When Cu3 Ge1 (P63/mmc, hexagonal) is calculated with DFT-r2SCAN, the shear modulus is 49 GPa and the Young's modulus is 133 GPa.